Computed values

Crystal  Symmetry  Case  Method  Isotropic ¹⁷O HFCC [MHz]  ¹⁷O anisotropic HFCC A_aniso (A∥ = A_iso + 2A_aniso) [MHz]  ¹⁷O nuclear quadrupole coupling e²Qq/h [MHz]  Spin density integrated over the atom's Voronoi cell [electrons]
α-Al2O3  R-3c  Ca on Al's site next to Zn on Al's site, charge -1, spin 1/2, about C1 symmetry, nucleus: O with 4 Al at 1.85 to 1.98 Å, 2.58 Å from the atom with the most spin  DD-PBE0 on HSE06 geometries  -4.17  -4.30  2.29  0.022